- Br<sub>6</sub>RbTa in R-3m, No. 166: DFT-PBEsol ΔH<sub>f</sub> -1.30 eV atom⁻¹
- N<sub>2</sub>ScSn in P4/mmm, No. 123: PET-OMAD-S (machine-learned potential) ΔH<sub>f</sub> -0.77 eV atom⁻¹
- H<sub>4</sub>IInNa<sub>2</sub>O<sub>4</sub> in P4/nmm, No. 129: GAM ΔH<sub>f</sub> -1.21 eV atom⁻¹
- NaCdSi in P4/nmm: DFT-PBEsol ΔH<sub>f</sub> 0.10 eV atom⁻¹
- Cu<sub>8</sub>In<sub>3</sub>Sn in R3m, No. 160: optB88-vdW (remark: doubtful: it includes the strain energy of another functional's geometry) ΔH<sub>f</sub> 0.04 eV atom⁻¹
- Au<sub>3</sub>Cr<sub>2</sub>Cu in P4/mmm, No. 123: DFT-PBEsol (remark: not the ground state) ΔH<sub>f</sub> 0.20 eV atom⁻¹
- Ti5Co4Pt in P4/mmm: SevenNet-l3i5 (machine-learned potential) ΔH<sub>f</sub> -0.52 eV atom⁻¹
- GeO<sub>6</sub>TeY in P312, No. 149: WC (remark: doubtful: it includes the strain energy of another functional's geometry) ΔH<sub>f</sub> -1.97 eV atom⁻¹
- CoGa<sub>5</sub>La in P4/mmm, No. 123: DFT-r2SCAN ΔH<sub>f</sub> -0.41 eV atom⁻¹
- GeS<sub>2</sub> (germanium disulfide) in P4<sub>1</sub>2<sub>1</sub>2, No. 92: MACE-MPA-0 (machine-learned potential) ΔH<sub>f</sub> -0.27 eV atom⁻¹ [measured: GeS2 (phase not stated): formation enthalpy -125.4 kJ/mol (298 K)]
- Li<sub>2</sub>Pd<sub>5</sub>Sb in I4/mmm, No. 139: vdW-DF-cx (remark: doubtful: it includes the strain energy of another functional's geometry) ΔH<sub>f</sub> -0.37 eV atom⁻¹
- Ag<sub>2</sub>AsCs<sub>4</sub>P in Amm2, No. 38: PET-MAD-S 1.6 (machine-learned potential) ΔH<sub>f</sub> -0.45 eV atom⁻¹
- AgCoSn<sub>6</sub> in R-3, No. 148: DFT-r2SCAN ΔH<sub>f</sub> 0.18 eV atom⁻¹
- AuCo<sub>2</sub>CuPt<sub>4</sub> in P4mm, No. 99: DFT-HSE06 (remark: doubtful: it includes the strain energy of another functional's geometry) ΔH<sub>f</sub> -0.27 eV atom⁻¹
- Mo<sub>3</sub>Ta<sub>3</sub>W<sub>2</sub> in Pmmm, No. 47: DFT (LDA) (remark: doubtful: it includes the strain energy of another functional's geometry) ΔH<sub>f</sub> -0.12 eV atom⁻¹
- CTi<sub>6</sub>Zn<sub>2</sub> in Fm-3m, No. 225: BEEF-vdW (remark: doubtful: it includes the strain energy of another functional's geometry) ΔH<sub>f</sub> -0.27 eV atom⁻¹
- Ir<sub>6</sub>NiRu in P4/mmm, No. 123: SevenNet-0 (machine-learned potential) ΔH<sub>f</sub> 0.02 eV atom⁻¹
- K2HgSnSe4 in I-42m: DFT-r2SCAN ΔH<sub>f</sub> -0.87 eV atom⁻¹
- Cl<sub>6</sub>CoNi in P-31m, No. 162: rev-vdW-DF2 ΔH<sub>f</sub> -0.70 eV atom⁻¹
- NbCr6Mo in P4/mmm: SevenNet-l3i5 (machine-learned potential) ΔH<sub>f</sub> 0.00 eV atom⁻¹
- HgPb<sub>3</sub>Se<sub>4</sub> in P1, No. 1: DFT-HSE06 (remark: doubtful: it includes the strain energy of another functional's geometry) ΔH<sub>f</sub> -0.49 eV atom⁻¹
- Fe<sub>2</sub>Mn<sub>2</sub>Ni<sub>5</sub>Pt<sub>4</sub> in Cm, No. 8: DFT-r2SCAN ΔH<sub>f</sub> -0.28 eV atom⁻¹
- Ag<sub>5</sub>BrCo<sub>2</sub>S<sub>4</sub> in Imm2, No. 44: DFT-r2SCAN (remark: doubtful: it includes the strain energy of another functional's geometry) ΔH<sub>f</sub> -0.20 eV atom⁻¹
- DyMnSb<sub>2</sub> in P4/nmm, No. 129: DFT-PBEsol ΔH<sub>f</sub> -0.58 eV atom⁻¹